First-principles data

GaAs (110) surface, bare before adsorption, with 8.9 × 10¹⁴ H atoms/cm² adsorbed, reaction H(g) → H(surface), 1.35 nm² cell / rev-vdW-DF2//r2SCAN+rVV10 (remark: r2SCAN+rVV10 missed its lab check on metals) / average reaction energy from zero to this coverage -2.51 eV
H-terminated 4H-SiC(000-1) (one H per top C) with 6.1 H per nm² replaced by F, reaction H(surface) + HF(g) → F(surface) + H2(g), 0.98 nm² cell / rev-vdW-DF2//r2SCAN+rVV10 (remark: r2SCAN+rVV10 missed its lab check on metals; a rebuilt layer, which a real surface needn't reach; on the hexagonally stacked one of this polytype's two terraces) / average reaction energy from zero to this coverage 0.41 eV / interval-averaged reaction energy (coverage from 3.1/nm² to the current coverage) -0.46 eV
Ru(10-10) + 13.1 Cl/nm² (adsorbed on the bare surface), reaction Cl(g) → Cl(surface), 0.92 nm² cell / RPBE//r2SCAN+rVV10 (remark: r2SCAN+rVV10 missed its lab check; a rebuilt layer, which a real surface needn't reach; r2SCAN+rVV10's magnetism here may be an artefact) / average reaction energy from zero to this coverage -2.56 eV
rearranged form of amorphous Si3N4 with F and NH, after replacing 2.6 N per nm² by 3 F each, reaction N(surface) + 3 HF(g) → 3 F(surface) + NH3(g), 1.16 nm² cell / HSE06//r2SCAN+rVV10 (remark: not checked against measurements; a rebuilt layer, which a real surface needn't reach; its edge-sharing tetrahedra may be unusually reactive; one patch of a glass that a learned potential made) / interval-averaged reaction energy (coverage from 1.7/nm² to the current coverage) -2.61 eV
Ge(100)-(2×1), with one OH and one H on each dimer, and every OH on the same side of the row, after replacing 3.1 OH per nm² by Cl, reaction OH(surface) + HCl(g) → Cl(surface) + H2O(g), 1.28 nm² cell / RPA@PBEsol//r2SCAN+rVV10 (remark: r2SCAN+rVV10 missed its lab check on metals) / average reaction energy from zero to this coverage -0.60 eV
rearranged form of fluorinated monoclinic ZrO2(-111), with F, after replacing 3.0 O per nm² by 2 F each, reaction O(surface) + 2 HF(g) → 2 F(surface) + H2O(g), 1.33 nm² cell / rev-vdW-DF2//r2SCAN+rVV10 (remark: not checked against measurements; a rebuilt layer, which a real surface needn't reach) / interval-averaged reaction energy (coverage from 2.3/nm² to the current coverage) -0.94 eV
rearranged form of hydroxylated hexagonal La2O3(0001), with OH, after replacing 7.5 OH per nm² by Br, reaction OH(surface) + HBr(g) → Br(surface) + H2O(g), 1.20 nm² cell / RPBE//r2SCAN+rVV10 (remark: not checked against measurements; a rebuilt layer, which a real surface needn't reach) / interval-averaged reaction energy (coverage from 5.0/nm² to the current coverage) -1.30 eV
Ag(111) + 3.5 O/nm² (adsorbed on the bare surface), reaction 1/2 O2(g) → O(surface), 0.86 nm² cell / r2SCAN+rVV10 (remark: this method missed its lab check) / average reaction energy from zero to this coverage -0.60 eV / interval-averaged reaction energy (coverage from 1.2/nm² to the current coverage) -0.58 eV
Al(100) + 9.4 I/nm² (adsorbed on the bare surface), reaction HI(g) → I(surface) + 1/2 H2(g), 1.27 nm² cell / RPBE//r2SCAN+rVV10 (remark: r2SCAN+rVV10 missed its lab check; a rebuilt layer, which a real surface needn't reach) / average reaction energy from zero to this coverage -0.91 eV
hydroxylated anatase TiO2(001) surface bearing 4.7 terminal OH/nm², after 4.7 OH/nm² were substituted by Cl, reaction OH(surface) + HCl(g) → Cl(surface) + H2O(g), 1.28 nm² cell / RPBE//r2SCAN+rVV10 (remark: not checked against measurements) / average reaction energy from zero to this coverage 0.10 eV / interval-averaged reaction energy (coverage from 3.1/nm² to the current coverage) 0.30 eV
GaN (10-10) surface, bare before adsorption, with 6.1 × 10¹⁴ Cl atoms/cm² adsorbed, reaction HCl(g) → Cl(surface) + 1/2 H2(g), 0.99 nm² cell / RPBE//r2SCAN+rVV10 (remark: not checked against measurements; a rebuilt layer, which a real surface needn't reach) / average reaction energy from zero to this coverage -0.28 eV
Mo(211) + 12.4 Br/nm² (adsorbed on the bare surface), reaction Br(g) → Br(surface), 0.97 nm² cell / r2SCAN+rVV10 (remark: this method missed its lab check; a rebuilt layer, which a real surface needn't reach; r2SCAN+rVV10's magnetism here may be an artefact) / average reaction energy from zero to this coverage -3.29 eV
initially bare Si0.5Ge0.5(100), with buckled dimers (p(2×2)), after adsorbing 9.8 Br per nm², reaction Br(g) → Br(surface), 1.23 nm² cell / RPBE//r2SCAN+rVV10 (remark: r2SCAN+rVV10 missed its lab check on metals; a rebuilt layer, which a real surface needn't reach; one random arrangement of the alloy) / average reaction energy from zero to this coverage -2.40 eV
initially bare monoclinic WO3(001), after replacing 2.8 O per nm² by 2 Cl each, reaction O(surface) + Cl2(g) → 2 Cl(surface) + 1/2 O2(g), 1.08 nm² cell / RPBE//r2SCAN+rVV10 (remark: not checked against measurements) / average reaction energy from zero to this coverage 0.95 eV
diamond(100)-(2×1), with one H on each dimer atom, after replacing 1.0 H per nm² by F, reaction H(surface) + HF(g) → F(surface) + H2(g), 1.01 nm² cell / HSE06//r2SCAN+rVV10 (remark: r2SCAN+rVV10 missed its lab check on metals) / average reaction energy from zero to this coverage 0.84 eV
Au(111) + 27.5 F/nm² (adsorbed on the bare surface), reaction F(g) → F(surface), 0.87 nm² cell / rev-vdW-DF2//r2SCAN+rVV10 (remark: r2SCAN+rVV10 missed its lab check; a rebuilt layer, which a real surface needn't reach) / average reaction energy from zero to this coverage -2.69 eV
initially bare α-Al2O3(1-102), after replacing 8.2 O per nm² by S, reaction O(surface) + 1/2 S2(g) → S(surface) + 1/2 O2(g), 1.22 nm² cell / RPBE//r2SCAN+rVV10 (remark: not checked against measurements; a rebuilt layer, which a real surface needn't reach) / average reaction energy from zero to this coverage 2.01 eV
Si(111) bearing one F per top Si atom, following adsorption of 1.7 F per nm², reaction HF(g) → F(surface) + 1/2 H2(g), 1.15 nm² cell / r2SCAN+rVV10 (remark: this method missed its lab check on metals; a rebuilt layer, which a real surface needn't reach) / average reaction energy from zero to this coverage -0.62 eV
initially bare rutile SnO2(110), after adsorbing 1.6 HF per nm², reaction HF(g) → HF(surface, split or whole), 1.29 nm² cell / rev-vdW-DF2//r2SCAN+rVV10 (remark: not checked against measurements; sensitive to the slab's thickness) / average reaction energy from zero to this coverage -1.95 eV / interval-averaged reaction energy (coverage from 0.8/nm² to the current coverage) -1.97 eV
Ir(100) + 13.6 N/nm² (adsorbed on the bare surface), reaction 1/2 N2(g) → N(surface), 1.18 nm² cell / RPBE//r2SCAN+rVV10 (remark: r2SCAN+rVV10 missed its lab check; a rebuilt layer, which a real surface needn't reach) / average reaction energy from zero to this coverage 0.83 eV / interval-averaged reaction energy (coverage from 10.2/nm² to the current coverage) 1.71 eV
ZrN(100), bare before modification, with each of 4.8 N per nm² replaced by 3 F, reaction N(surface) + 3 HF(g) → 3 F(surface) + NH3(g), 0.84 nm² cell / rev-vdW-DF2//r2SCAN+rVV10 (remark: not checked against measurements; a rebuilt layer, which a real surface needn't reach) / average reaction energy from zero to this coverage -3.76 eV / interval-averaged reaction energy (coverage from 2.4/nm² to the current coverage) -3.48 eV
HfN (100) surface, bare before adsorption, with 14.7 × 10¹⁴ F atoms/cm² adsorbed, reaction HF(g) → F(surface) + 1/2 H2(g), 0.81 nm² cell / rev-vdW-DF2//r2SCAN+rVV10 (remark: not checked against measurements; a rebuilt layer, which a real surface needn't reach; r2SCAN+rVV10's magnetism here may be an artefact) / average reaction energy from zero to this coverage -1.93 eV
Ta(110) + 13.0 O/nm² (adsorbed on the bare surface), reaction 1/2 O2(g) → O(surface), 0.92 nm² cell / rev-vdW-DF2//r2SCAN+rVV10 (remark: r2SCAN+rVV10 missed its lab check) / average reaction energy from zero to this coverage -4.69 eV / interval-averaged reaction energy (coverage from 9.8/nm² to the current coverage) -4.13 eV
initially bare AlN(10-10), after adsorbing 8.6 Cl per nm², reaction 1/2 Cl2(g) → Cl(surface), 0.93 nm² cell / HSE06//r2SCAN+rVV10 (remark: not checked against measurements; a rebuilt layer, which a real surface needn't reach) / average reaction energy from zero to this coverage -1.71 eV / interval-averaged reaction energy (coverage from 6.5/nm² to the current coverage) -0.49 eV
initially bare bixbyite Y2O3(111), after replacing 1.5 O per nm² by S, reaction O(surface) + H2S(g) → S(surface) + H2O(g), 1.94 nm² cell / rev-vdW-DF2//r2SCAN+rVV10 (remark: not checked against measurements) / average reaction energy from zero to this coverage -0.12 eV / interval-averaged reaction energy (coverage from 0.5/nm² to the current coverage) -0.07 eV
Nb(110) + 19.6 O/nm² (adsorbed on the bare surface), reaction H2O(g) → O(surface) + H2(g), 0.92 nm² cell / rev-vdW-DF2//r2SCAN+rVV10 (remark: r2SCAN+rVV10 missed its lab check; a rebuilt layer, which a real surface needn't reach) / average reaction energy from zero to this coverage -2.17 eV
initially bare NiAl(110), after adsorbing 13.0 N per nm², reaction NH3(g) → N(surface) + 3/2 H2(g), 0.92 nm² cell / RPBE//r2SCAN+rVV10 (remark: r2SCAN+rVV10 missed its lab check; a rebuilt layer, which a real surface needn't reach; its electronic state is in doubt; r2SCAN+rVV10's magnetism here may be an artefact) / average reaction energy from zero to this coverage 0.67 eV
rearranged form of bare C54-TiSi2(001), after adsorbing 11.5 Br per nm², reaction HBr(g) → Br(surface) + 1/2 H2(g), 1.57 nm² cell / r2SCAN+rVV10 (remark: not checked against measurements; a rebuilt layer, which a real surface needn't reach) / average reaction energy from zero to this coverage -1.32 eV
Rh(100) + 3.5 F/nm² (adsorbed on the bare surface), reaction 1/2 F2(g) → F(surface), 1.15 nm² cell / rev-vdW-DF2//r2SCAN+rVV10 (remark: r2SCAN+rVV10 missed its lab check) / average reaction energy from zero to this coverage -2.84 eV / interval-averaged reaction energy (coverage from 0.9/nm² to the current coverage) -2.84 eV
hydroxylated, reconstructed SrO-terminated (001) surface of tetragonal SrTiO3, with OH bridging two Sr and lattice OH, after replacing 6.6 OH per nm² by F, reaction OH(surface) + HF(g) → F(surface) + H2O(g), 1.21 nm² cell / r2SCAN+rVV10 (remark: not checked against measurements) / average reaction energy from zero to this coverage -0.62 eV / interval-averaged reaction energy (coverage from 5.0/nm² to the current coverage) -0.47 eV
Pd(111) + 3.8 O/nm² (adsorbed on the bare surface), reaction H2O(g) → O(surface) + H2(g), 0.79 nm² cell / r2SCAN+rVV10 (remark: this method missed its lab check; its electronic state is in doubt; r2SCAN+rVV10's magnetism here may be an artefact) / average reaction energy from zero to this coverage 1.10 eV